Calculated properties

monoclinic HfO2 in P21/c, N on O's site next to Ti on Hf's site, charge +2, spin 1/2, on the O site with 3 Hf at a mean 2.08 Å, about C1 symmetry, nucleus: Ti with 6 O at 1.92 to 2.26 Å and 1 N at 2.01 Å, part of the defect, 2.01 Å from the atom with the most spin by r2SCAN on HSE06 geometries (remark: not checked against measurements) => e²qQ/h of ⁴⁷Ti -39.8 MHz
rutile TiO2 in P42/mnm, Pd on Ti's site, charge +1, spin 1/2, about C1 symmetry, nucleus: Ti with 6 O at 1.89 to 2.04 Å, 4.57 Å from the atom with the most spin by DD-PBE0 on HSE06 geometries (remark: not checked against measurements; a lower, rearranged state exists) => e²qQ/h of ⁴⁷Ti -15.9 MHz